Within r2SCAN shifted to the HSE06 gap, Ba3H5I [Cmcm, no. 63] is found to have a refractive index na at 589 nm of 2.07, an index of refraction along b at a wavelength of 589 nm of 2.08 and a real part of the refractive index for E ∥ c at 589 nm of 2.08.
Within r2SCAN+U shifted to the HSE06 gap, Ca4Fe9O17 [P1, no. 1] is found to have a principal refractive index at 589 nm (6° from a) of 2.18, a refractive index at 589 nm nearly normal to the ab plane of 2.26 and a 589 nm refractive index along an indicatrix axis inclined at 29° to b of 2.45.
NaLi2PuCl8 [P-1, no. 2] was studied in r2SCAN+rVV10 shifted to the HSE06 gap, where its 589 nm refractive index along an indicatrix axis inclined at 28° to b equals 1.66, its refractive index at 589 nm at 32° to the c axis equals 1.85 and its principal refractive index at 589 nm (42° from a) equals 1.97.
LiTl(NO3)2 [C2/c] was studied in r2SCAN shifted to the HSE06 gap, where its refractive index at 589 nm at 25° to the c axis equals 1.61, its index of refraction along b at a wavelength of 589 nm equals 1.91 and its principal refractive index at 589 nm (43° from a) equals 1.93.
Within r2SCAN+rVV10 shifted to the HSE06 gap, Ge3S2Cl2 [C2/m] is found to have an index of refraction along b at a wavelength of 589 nm of 3.07, a principal refractive index at 589 nm (46° from a) of 3.16 and a refractive index at 589 nm at 33° to the c axis of 3.66.
Within r2SCAN+U shifted to the HSE06 gap, Li2CePuCl8 [P2/m] is found to have a principal refractive index at 589 nm (42° from a) of 1.66, an index of refraction along b at a wavelength of 589 nm of 1.72 and a refractive index at 589 nm at 43° to the c axis of 1.73.
Within r2SCAN+rVV10 shifted to the HSE06 gap, Cs3TmSc2Te6 [C2/m, no. 12] is found to have a refractive index n for 589 nm light polarised normal to (001) of 2.74, an index of refraction along b at a wavelength of 589 nm of 3.11 and a refractive index na at 589 nm of 3.11.
SrNb2O6 [P63/mcm, no. 193] was studied in r2SCAN shifted to the HSE06 gap, where its ordinary refractive index at 589 nm equals 2.12 and its real part of the refractive index for E ∥ c at 589 nm equals 1.98.
Within r2SCAN+U shifted to the HSE06 gap, Ni2Mn3O8 [Pmn21, no. 31] is found to have a refractive index na at 589 nm of 2.63, an index of refraction along b at a wavelength of 589 nm of 2.70 and a real part of the refractive index for E ∥ c at 589 nm of 2.51.
Within r2SCAN shifted to the HSE06 gap, RbTl2MgF5 [Immm, no. 71] is found to have a refractive index na at 589 nm of 1.83, an index of refraction along b at a wavelength of 589 nm of 1.80 and a real part of the refractive index for E ∥ c at 589 nm of 1.74.
Within r2SCAN+rVV10 shifted to the HSE06 gap, C9H10ClNO2 [P-1, no. 2] is found to have a principal refractive index at 589 nm (26° from a) of 1.58, a 589 nm refractive index along an indicatrix axis inclined at 5° to b of 2.00 and a refractive index at 589 nm at 18° to the c axis of 2.15.
SrPbSiS4 [P21/m, no. 11] was studied in r2SCAN shifted to the HSE06 gap + SOC, where its principal refractive index at 589 nm (4° from a) equals 2.58, its index of refraction along b at a wavelength of 589 nm equals 2.71 and its refractive index at 589 nm nearly normal to the ab plane equals 2.72.